Computed values

Compound, Space group, Case, Theory, Calculated VBM–CBM gap [eV]
cubic strontium hydride fluoride (SrHF), F-43m, -0.75% (001) biaxial strain, HSE06@PBE, 5.8
orthorhombic lanthanum orthoferrite (LaFeO₃), Pnma, -, PBEsol, 0.0